Simulation summary

We ran SG4 on tetragonal Ga4AsP2Bi (P-42m, tetragonal) and found that its formation energy per atom is -0.1 eV/atom.
When TaRu2 (I41/amd) is calculated with r²SCAN+SOC (remark: doubtful: it includes the strain energy of another functional's geometry), the formation energy per atom is -0.3 eV/atom.
We ran hybrid DFT (HSE06) on monoclinic Sn2Au3Pd4 (C2/m, monoclinic) (remark: doubtful: it includes the strain energy of another functional's geometry) and found that its formation energy per atom is -0.4 eV/atom.
We ran SOGGA on In3Ga2AlP4Sb2 (Cm) and found that its formation energy per atom is -0.1 eV/atom.
We ran DFT (r2SCAN) on Pd8Cd5Au3Bi2 (Cm) and found that its formation energy per atom is -0.3 eV/atom.
We ran DFT (PBEsol) on rhombohedral Zn2HgMgS4 (R3m, rhombohedral) and found that its formation energy per atom is -0.8 eV/atom.
When orthorhombic Al4IrBa (Pmma, orthorhombic) is calculated with DFT (PBEsol), the formation energy per atom is -0.5 eV/atom.
We ran DFT (PBEsol) on orthorhombic Al2GaPdRh2Hf3 (Amm2, orthorhombic) and found that its formation energy per atom is -0.8 eV/atom.
We ran optB86b-vdW on Zr3CoBi (P21/m) (remark: doubtful: it includes the strain energy of another functional's geometry) and found that its formation energy per atom is -0.4 eV/atom.
We ran MS1 on tetragonal Ni2PtCo (P4/mmm, tetragonal) and found that its formation energy per atom is -0.1 eV/atom.
We ran hybrid DFT (HSE06) on monoclinic Bi2Sr2O4BrCl (Pm, monoclinic) and found that its formation energy per atom is -2.0 eV/atom.
We ran PET-OMat-S (machine-learned potential) on orthorhombic NbMo2TiSe8 (Pmm2, orthorhombic) (remark: doubtful: it includes the strain energy of another functional's geometry) and found that its formation energy per atom is -0.8 eV/atom.